{"formula": "hydroxylated α-Al₂O₃(0001) surface with 15.3 bridging OH groups per nm²", "case": "surface O atom (bonded to H and 2 Al, and to Ga of the adsorbate; donating an H bond to O; 0.1 Å above the adsorbate-free surface's top heavy atom) beside intact adsorbed Ga(NMe2)3, surface concentration Γ = 0.73 nm⁻²", "xc": "HSE06 ΔSCF on r²SCAN+rVV10 geometries", "remark": "its lab check passed, but had no case like this", "BE(O 1s) relative to E_vac of the surface prior to adsorption (single-line experimental calibration) [eV]": 536.10, "O 1s core-level shift with respect to the substrate line [eV]": 1.95}
{"formula": "bare monoclinic-phase HfO₂ (001) substrate", "case": "surface O atom (bonded to 2 Hf, and to C of the adsorbate; 0.2 Å above the adsorbate-free surface's top heavy atom; one of 2 alike) beside intact adsorbed CoCp(CO)2, surface concentration Γ = 0.95 nm⁻²", "xc": "r²SCAN ΔSCF on r²SCAN+rVV10 geometries", "remark": "its lab check passed, but had no case like this; the surface is metastable, as it has a lower form; a bond of the surface opens; less sure, as electrons probably drifted into a level that the hole pulls down", "BE(O 1s) relative to E_vac of the surface prior to adsorption (single-line experimental calibration) [eV]": 537.33, "O 1s core-level shift with respect to the substrate line [eV]": 1.29, "O 1s XPS shift due to final-state effects, measured from the substrate's own peak [eV]": 0.27}